First-principles data

We ran r²SCAN with HSE06 band edges on a substitutional B impurity at the Si site in SiO2 (silicon(IV) oxide) (space group I-42d) (remark: further charges may be stable) and found that its zero-phonon line energy E_ZPL for capture of an electron by the defect with charge 0 is 4.33 eV, its relaxation energy for electron capture in charge state 0 is 1.51 eV, its average phonon energy for electron capture in charge state 0 is 102 meV, its classical activation energy for non-radiative electron capture by a centre of charge 0 is 1.31 eV, its emission peak energy for radiative electron capture in charge state 0 is 2.81 eV and its emission linewidth at 300 K for electron capture by the 0 charge state is 0.94 eV.